Calculated properties

Zn3Al [Pm-3m] was studied in HSE06, where its bulk modulus K equals 73 GPa.

ZrRuRhGa [No. 216] was studied in HSEsol, where its bulk modulus K equals 227 GPa.

Within HSE06, IrAg2In3 [P2/m] is found to have a bulk modulus K of 92 GPa.

Rh2AgIn3 [No. 123] was studied in GGA-PBEsol, where its bulk modulus K equals 127 GPa.